* PdNi2In (space group P4/mmm): r²SCAN isotropic aggregate VP 5.021 km/s, aggregate shear-wave velocity VS 2.564 km/s, Debye characteristic temperature from elastic data 355.8 K
* Co5Pd (space group P-3m1): r²SCAN formation energy per atom 0.05 eV atom⁻¹
* Cu7PtAu (space group Imm2), +1.6% biaxial strain in the (100) plane: PET-MAD-S 1.6 (machine-learned potential) mean atomic volume 13.0 Å³ per atom
* Ba2Lu2O5 (space group Ima2), -0.75% biaxial strain in the (100) plane: MACE-MPA-0 (machine-learned potential) mean atomic volume 18.0 Å³ per atom
* LiFeSe2 (space group R-3m): SevenNet-0 (machine-learned potential) formation energy per atom -0.59 eV atom⁻¹
* NiMoF6 (space group R-3): HSE calculated minimum vertical band gap 2.340 eV, maximum local spin moment 1.804 Bohr magnetons
* Mg4SnSe5 (space group R-3m), +2.25% shear strain between [0001] and [11-20]: r²SCAN mh* (harmonic average over directions) 0.645 m_e, ΔE vs. the undeformed cell 1.482 meV per atom, τ 0.964 GPa
* Y2NiO4 (space group I4/mmm): GAM calculated VBM–CBM gap 0.58 eV
* BaTiO3 (space group Amm2), +5.4% shear strain between [001] and [010]: HISS+SOC (remark: doubtful) mh* (harmonic average over directions) 1.162 m_e
* GeCl3 (space group R-3): DFT-LDA mean atomic volume 27.2 Å³ per atom
* Cr2Ir (space group Fd-3m), +1% biaxial strain in the (001) plane, other dimensions held: PET-OMAD-S (machine-learned potential) ΔE vs. the undeformed cell 4.588 meV per atom, average in-plane stress (tensile positive) 6.025 GPa
* ordered Zn0.5Cd0.5Te (space group P-4m2): GGA-PBEsol crystallographic density Dx 5.803 g/cm3, mean distance to the closest neighbouring atom 2.702 Å, cell length a 4.429 Å, lattice constant c 12.64 Å, Zn-site bond length averaged over the 4 nearest neighbours 2.651 Å
* EuPtAl2 (space group Cmcm): MACE-MPA-0 (machine-learned potential) formation energy per atom -0.88 eV atom⁻¹
* ZrMn6GaSi5 (space group P-6m2): SevenNet-0 (machine-learned potential) formation energy per atom -0.48 eV atom⁻¹
* Ba2HfTaO6 (space group P4/mmm): GGA-PBEsol (remark: without LO-TO splitting) highest Γ-point phonon frequency 741 cm-1
* Mg3Cd3S4Se2 (space group P3m1), +3% biaxial strain in the (0001) plane: PET-OMat-S (machine-learned potential) mean atomic volume 26.7 Å³ per atom
* HfCrN (space group P4/nmm), +2% uniaxial strain along [001], other dimensions held: PET-OMAD-S (machine-learned potential) ΔE vs. the undeformed cell 5.697 meV per atom, σ (uniaxial, tension positive) 7.667 GPa
* Nb2VMo (space group P4/mmm): HSE calculated VBM–CBM gap 0.00 eV
* Sr2Au3AlGe4 (space group P-4m2): DFT-LDA calculated VBM–CBM gap 0.00 eV
* ordered Mg0.6Hg0.4Se0.2Te0.8 (space group R3m), +2% biaxial strain in the (0001) plane: HSE calculated minimum vertical band gap 1.132 eV, ΔE vs. the undeformed cell 6.113 meV per atom, average in-plane stress (tensile positive) 1.472 GPa
* Ta3Cr2 (space group I4/mmm): r²SCAN mean atomic volume 15.3 Å³ per atom
* Cu2ZnSnSe2Te2 (space group C2): SG4 (remark: doubtful: it includes the strain energy of another functional's geometry) formation energy per atom -0.23 eV atom⁻¹
* Cu2BiMnSe4 (space group I-42m): DFT-LDA average DOS within approximately ±0.2 eV of the Fermi level 0.371 states/eV per atom, spin polarisation near the Fermi level 92.15 %, maximum local spin moment 3.805 Bohr magnetons
* C14H4Br10 (space group P-1), at 2 GPa: HSE06+D3 calculated minimum vertical band gap 3.674 eV, mh* (harmonic average over directions) 1.912 m_e
* Ta2Cu2C (space group R-3m): BEEF-vdW formation energy per atom -0.16 eV atom⁻¹
* NaInBiH (space group P63mc): PET-MAD-S 1.6 (machine-learned potential) formation energy per atom -0.21 eV atom⁻¹
* K2VCl3F (space group Immm), spins alternating (001) planes: r²SCAN mean atomic volume 23.4 Å³ per atom
* ZrSn2Te6 (space group P-3m1): rev-vdW-DF2 formation energy per atom -0.35 eV atom⁻¹
* ScSeO (space group P-1): r²SCAN (remark: doubtful: the k-mesh, or the interpolation on it, may be too coarse) calculated VBM–CBM gap 0.00 eV
* K2TaRuO6 (space group Fm-3m): r²SCAN (remark: not the ground state) average DOS within approximately ±0.2 eV of the Fermi level 0.177 states/eV per atom, spin polarisation near the Fermi level 51.36 %, polycrystalline shear modulus in the Voigt-Reuss-Hill approximation 124.0 GPa, Hill-averaged Young's modulus 307.2 GPa, stiffness matrix element C11 422.4 GPa, stiffness matrix element C12 82.75 GPa
* TiMo2TaS8 (space group P-6m2), +1.6% uniaxial strain along [1-100]: r2SCAN+D3(BJ) mean atomic volume 18.7 Å³ per atom
* D03 triiron aluminide: HSE (remark: doubtful: the run may have ended in a false, metastable or unconverged electronic or spin state) magnetic moment 2.04 μ_B/atom [measured: saturation moment per atom = 1.3 μB]